Compound, Symmetry, System, Theory, Remark, Result
PtCdC2, P4/nmm, -, DFT (PBE), doubtful, shortest distance from Cd to its first shell of neighbours 2.198 Å; longest distance from Cd to its first shell of neighbours 2.198 Å
Ni3Cd3Te4, Pm, -, DFT (PBEsol), -, shortest distance from Cd to its first shell of neighbours 2.544 Å; longest distance from Cd to its first shell of neighbours 3.540 Å
CdHfSi2O7, C2, -, DFT (PBEsol), -, shortest distance from Cd to its first shell of neighbours 2.204 Å; longest distance from Cd to its first shell of neighbours 2.261 Å
MgCdSn2O4, Pm, -, PBE+D3(BJ), -, shortest distance from Cd to its first shell of neighbours 2.217 Å; longest distance from Cd to its first shell of neighbours 2.350 Å
Cd3ZnS4, Cm, -, r2SCAN meta-GGA, -, shortest distance from Cd to its first shell of neighbours 2.507 Å; longest distance from Cd to its first shell of neighbours 2.574 Å
MgCd2Zn3O6, Cm, -, DFT (PBEsol), -, shortest distance from Cd to its first shell of neighbours 2.156 Å; longest distance from Cd to its first shell of neighbours 2.191 Å
Pt3Cd3Ga2, Pmm2, at 16 gigapascals, DFT (PBEsol), doubtful, shortest distance from Cd to its first shell of neighbours 2.714 Å